DFT results

According to RPBE + transition-state theory with r2SCAN vibrations, orthorhombic Al<sub>6</sub>Re [Cmcm] (0.2 at.% excess Re) (remark: the same calculation in r2SCAN missed its lab check on diffusion in compounds; a lower path may exist) has an Arrhenius activation energy of the c-axis mass-transport diffusion coefficient of complete formula units (not a tracer coefficient) at 300 °C of 2.82 eV, a log10 D<sub>c</sub> of whole formula units (D<sub>c</sub> in cm²/s, net transport along c, not tracer) at 100 °C of -38.9, a log10 D<sub>c</sub> of whole formula units (D<sub>c</sub> in cm²/s, net transport along c, not tracer) at 300 °C of -25.6 and a log10 D<sub>c</sub> of whole formula units (D<sub>c</sub> in cm²/s, net transport along c, not tracer) at 400 °C of -21.9.